crystal & method & excess volume [Å] & specific resistance [fΩ m²] \\
\hline
Σ13(510) Cu grain boundary with O at interstitial site 1 & r2SCAN & 0.483 & 0.489 \\
(11-21) GB in Ru with S and O interstitials at sites 1 and 3 respectively & r2SCAN & 1.15 & 1.036 \\